First-principles data

Formula; Space group; System; Theory; Remark; Result
Zr2BiSb; R3m; -2.25% uniaxial strain along [0001], other dimensions held; PET-MAD-S 1.6 (machine-learned potential); -; lowest optical-branch frequency at the BZ center (negative for an imaginary mode) 112.7 1/cm
Mg2SiGeAs4; I-4; -; AM05; -; volume per atom 25 Å3/atom
RbMgAuS2; Cmme; -; SOGGA; -; "lowest optical-branch frequency at the BZ center (negative for an imaginary mode) 20.63 1/cm; average high-frequency dielectric constant 5.027; long-wavelength refractive index n_∞ averaged over polarisation directions 2.242"
In5PtZr; P4/mmm; -; mBEEF; doubtful: it includes the strain energy of another functional's geometry; ΔE_f -0.4 eV atom⁻¹
W3Ta2Hf; P-3m1; -; DFT-HSE06; -; DOS within ~0.2 eV of E_F 0.848 states/eV per atom
SnSiGe2; R3m; -1.5% (0001) biaxial strain; DFT-r2SCAN; -; "total energy per atom referenced to zero strain 5.762 meV per atom; average in-plane stress (tensile positive) -2.426 GPa"
Mo2AlInO8; P-3m1; -; DSH; -; calculated smallest direct gap 5.293 eV
WVSe2Te2; P-6m2; -; rVV10; -; bulk modulus 40 GPa